| Compound | System | Theory | Remark | Result |
|---|---|---|---|---|
| a-In-Ga-O (cation ratio In:Ga = 1:5) | Ga atom (with a share of the trapped electrons; neighbours O at 1.80, 1.92 and 2.10 Å; nearest metal Ga at 2.45 Å; 1.82 Å from the defect) at an O vacancy holding one H (charge -1; as H on metal; the missing O was bonded to 1 In and 2 Ga; nearest metals Ga at 1.3 Å, Ga at 1.8 Å, In at 2.4 Å, Ga at 3.1 Å and Ga at 3.6 Å) | HSE06 on r2SCAN geometries | such values missed their lab check; a learned potential made the glass; the structure isn't a minimum in HSE06; it may ionize in a larger cell; metals trap two of the electrons, and in HSE06 such forms are almost never as stable as charge +1 | ⁷¹Ga C_Q -43.9 MHz; EFG asymmetry parameter η 0.60 |
| amorphous Al2O3 on amorphous InGaZnO4 | O atom (bonded to 3 Al at 1.75 to 2.01 Å; 3.2 Å from the defect's centre; 3.0 Å into the amorphous Al2O3 from the interface) at an O vacancy with added S (charge +2; 5.6 Å into the amorphous Al2O3 from the interface) in a stack | HSE06 | one small model of the interface; includes a wider rearrangement of the stack | ground-state intrinsic atomic orbital charge q_IAO of O -0.90 e |